[RPBE] Ge dangling bond back-bonded to three O atoms near the GeO2/Ge(001) interface, 3.7 Å into the amorphous GeO2 from interface 2, total charge 0, reaction: Ge-H + NH3 → Ge-NH2 + H2 (remark: one path at one site in one model; the bonds that change differ from those named; more than one step, with one saddle converged; not checked against measurements): forward activation energy = 1.48 eV
[HISS] Ga dangling bond back-bonded to three N atoms near the interface of SiO2 on the polar faces of Al0.25Ga0.75N, 0.6 Å into the Al0.25Ga0.75N from interface 1, the metal face, (0001), of Al0.25Ga0.75N against SiO2, total charge 0, reaction: among the atoms of Ga-H + H2O, a step that breaks Ga-H and O-H and forms Ga-O and H-H (remark: one path at one site in one model; a more direct path may be much lower; not checked against measurements): forward activation energy = 1.29 eV, reverse activation energy = 0.07 eV
[r2SCAN+rVV10] an O vacancy near the interface of SiO2 on the polar faces of GaN, 5.5 Å into the amorphous SiO2 from interface 2, the N face, (000-1), of GaN against SiO2, total charge 0, reaction: Si-Si + H2 → Si-H + H-Si (remark: one path at one site in one model; may include a change elsewhere in the stack; not checked against measurements): forward activation energy = 1.89 eV, reverse activation energy = 3.20 eV, energy change of the reaction (products minus reactants) = -1.31 eV
[HSE06] regular Si-O bond near the a-Hf0.5Zr0.5O2/a-SiO2 interface, 1.5 Å into the amorphous SiO2 from interface 1, total charge 0, reaction: Si-O + H2 → Si-H + H-O (remark: one path at one site in one model; not checked against measurements): forward activation energy = 0.70 eV, reverse activation energy = 1.00 eV, energy change of the reaction (products minus reactants) = -0.30 eV
[r2SCAN] Si₂Ge-back-bonded Ge dangling bond near the interface of SiO2 with strain-free Si0.5Ge0.5(001), 0.5 Å into the Si0.5Ge0.5 from interface 2, total charge 0, reaction: Ge-H + NH3 → Ge-NH2 + H2 (remark: one path at one site in one model; an end point may not be fully relaxed; the path dips below its start; not checked against measurements): forward activation energy = 1.44 eV, energy change of the reaction (products minus reactants) = 1.19 eV
[HSE06] regular Si-N bond near the interface of Si3N4 on Si(001), 1.8 Å into the amorphous Si3N4 from interface 1, total charge 0, reaction: among the atoms of Si-N + H2, a step that breaks H-H and forms Si-H, Si-H and N-H (remark: one path at one site in one model; a more direct path may be much lower; not checked against measurements): forward activation energy = 1.56 eV, reverse activation energy = 0.59 eV
[HISS] an As dangling bond (backed by two Ga and one Al) near the interface of Al2O3 on As-terminated GaAs(001), 1.0 Å into the GaAs from interface 2, the lower As-terminated (001) face of GaAs against Al2O3, total charge 0, reaction: As-H + H′2 → As-H′ + HH′ (remark: one path at one site in one model; more than one step, with one saddle converged; not checked against measurements): forward activation energy = 1.59 eV, reverse activation energy = 1.78 eV
[RPBE] near-interface Ga dangling bond with three As back-bonds at HfO2/GaAs(110), 1.0 Å into the GaAs from interface 2, the lower (110) face of GaAs against HfO2, total charge 0, reaction: Ga• + HCl → Ga-Cl + H (remark: one path at one site in one model; the released atom ends up bonded, not free; not checked against measurements): forward activation energy = 0.18 eV, reverse activation energy = 1.02 eV, energy change of the reaction (products minus reactants) = -0.84 eV
[HISS] •Si≡Si3 defect near the HfSiO4/Si(001) interface, 0.6 Å into the Si from interface 1, the upper (001) face of Si against HfSiO4, total charge 0, reaction: Si-H → bare Si + H on a nearby anion (remark: one path at one site in one model; the same calculation in HSE06 missed its lab check): forward activation energy = 2.15 eV, reverse activation energy = 0.13 eV, energy change of the reaction (products minus reactants) = 2.02 eV
[HISS] an O vacancy near the interface of SiO2 on the polar faces of 4H-SiC, 5.2 Å into the amorphous SiO2 from interface 1, the Si face, (0001), of 4H-SiC against SiO2, total charge +1, reaction: Si-H-Si → Si-Si + H on a nearby anion (remark: one path at one site in one model; not checked against measurements): forward activation energy = 2.68 eV
[HISS] an O vacancy near the interface of Al2O3 on Al0.25Ga0.75N(0001), 4.7 Å into the amorphous Al2O3 from interface 2, the N face, (000-1), of Al0.25Ga0.75N against Al2O3, total charge +1, reaction: H in the O vacancy → the vacancy + H on a nearby anion (remark: one path at one site in one model; not checked against measurements): forward activation energy = 3.40 eV, reverse activation energy = 0.35 eV, energy change of the reaction (products minus reactants) = 3.05 eV
[r2SCAN] an N dangling bond (backed by two Si) near the interface of SiO2 on Si3N4, 2.8 Å into the amorphous Si3N4 from interface 2, total charge 0, reaction: N-H → bare N + H on a nearby anion (remark: one path at one site in one model; not checked against measurements): forward activation energy = 1.51 eV, reverse activation energy = 0.06 eV, energy change of the reaction (products minus reactants) = 1.45 eV
[HISS] •Si≡O_3 centre near the Si(001)/SiO2 interface (model 2), 2.6 Å into the amorphous SiO2 from interface 1, total charge 0, reaction: Si-F + H2O → Si-OH + HF (remark: one path at one site in one model; not checked against measurements): forward activation energy = 1.64 eV, reverse activation energy = 0.92 eV, energy change of the reaction (products minus reactants) = 0.72 eV
[HISS] Si_2O≡Si dangling bond near the Si(001)/HfO2 interface, 0.6 Å into the Si from interface 2, the lower (001) face of Si against HfO2, total charge 0, reaction: Si-H → bare Si + H on a nearby anion (remark: one path at one site in one model; the same calculation in HSE06 missed its lab check): forward activation energy = 1.76 eV, reverse activation energy = 0.25 eV, energy change of the reaction (products minus reactants) = 1.51 eV
[r2SCAN+rVV10] Si_2O≡Si dangling bond near the Si(001)/Al2O3 interface, 0.6 Å into the Si from interface 2, the lower (001) face of Si against Al2O3, total charge 0, reaction: Si• + HF → Si-F + H (remark: one path at one site in one model; the released atom ends up bonded, not free; an end point may not be fully relaxed; more than one step, with one saddle converged; the path dips below its start; not checked against measurements): forward activation energy = 1.06 eV
[HSE06] a Ge dangling bond (backed by two Ge and one O) near the interface of Al2O3 on Ge(001), 0.3 Å into the Ge from interface 2, the lower (001) face of Ge against Al2O3, total charge 0, reaction: Ge-H → bare Ge + H on a nearby anion (remark: one path at one site in one model; not checked against measurements): forward activation energy = 0.46 eV
[RPBE] near-interface indium dangling bond (backed by two phosphorus atoms and one oxygen atom) in a stack of Al2O3 on indium-terminated InP(001), 0.5 Å into the InP from interface 1, the upper cation-terminated (001) face of InP against Al2O3, total charge 0, reaction: In-H → bare In + H in a nearby bond (remark: one path at one site in one model; the bonds that change differ from those named; not checked against measurements): forward activation energy = 1.27 eV, reverse activation energy = 0.53 eV, energy change of the reaction (products minus reactants) = 0.74 eV
[r2SCAN+rVV10] Ga dangling bond with two As and one O back-bond near the Al2O3/cation-terminated In0.5Ga0.5As(001) interface, 0.5 Å into the In0.5Ga0.5As from interface 2, the lower cation-terminated (001) face of In0.5Ga0.5As against Al2O3, total charge 0, reaction: among the atoms of Ga-H + H′2, a step that breaks In-H and H-H and forms Ga-H, In-O and H-H (remark: one path at one site in one model; a more direct path may be much lower; the reactants have a lower arrangement; not checked against measurements): forward activation energy = 0.24 eV
[HISS] O vacancy near the interface of orthorhombic Hf0.5Zr0.5O2(100) on amorphous Al2O3, 5.1 Å into the amorphous Al2O3 from interface 1, total charge +1, reaction: H in the O vacancy → the vacancy + H on a nearby anion (remark: one path at one site in one model; an end point may not be fully relaxed; not checked against measurements): forward activation energy = 3.36 eV, reverse activation energy = 0.29 eV, energy change of the reaction (products minus reactants) = 3.07 eV
[r2SCAN+rVV10] Ge2O≡Si• center near the interface of HfO2/SiO2 with Si0.75Ge0.25(001) coherently strained to Si, 0.4 Å into the Si0.75Ge0.25 from interface 4, the lower (001) face of Si0.75Ge0.25 against SiO2, total charge 0, reaction: Si• + HF → Si-F + H (remark: one path at one site in one model; the released atom ends up bonded, not free; an end point may not be fully relaxed; more than one step, with one saddle converged; the path dips below its start; not checked against measurements): forward activation energy = 1.52 eV
[HSE06+D3(BJ)] regular O atom near the interface of amorphous Al2O3 on SnO(001), 6.1 Å into the amorphous Al2O3 from interface 2, total charge +1, reaction: O-H → H on another O, sought towards the channel's middle (remark: one path at one site in one model; not checked against measurements): forward activation energy = 0.21 eV, reverse activation energy = 0.93 eV, energy change of the reaction (products minus reactants) = -0.72 eV
[HISS] O vacancy in the interfacial region between an amorphous Al2O3 film and the ZnO(11-20) substrate, 1.7 Å into the amorphous Al2O3 from interface 1, total charge +2, reaction: H in the O vacancy + H on a nearby anion → the vacancy + H2 (remark: one path at one site in one model; not checked against measurements): forward activation energy = 0.58 eV, reverse activation energy = 0.57 eV, energy change of the reaction (products minus reactants) = 0.01 eV
[HSE06] an N vacancy near the interface of Al2O3 on GaN(0001), 6.1 Å into the GaN from interface 2, the N face, (000-1), of GaN against Al2O3, total charge +2, reaction: H in the N vacancy → the vacancy + H on a nearby anion (remark: one path at one site in one model; not checked against measurements): forward activation energy = 2.36 eV
[HISS] dangling bond on an N atom bonded to three Ga, near the Al2SiO5–GaN(0001) interface, 1.0 Å into the GaN from interface 2, the N face, (000-1), of GaN against Al2SiO5, total charge 0, reaction: N-H + H′2 → N-H′ + HH′ (remark: one path at one site in one model; not checked against measurements): forward activation energy = 2.38 eV, reverse activation energy = 2.38 eV, energy change of the reaction (products minus reactants) = 0.00 eV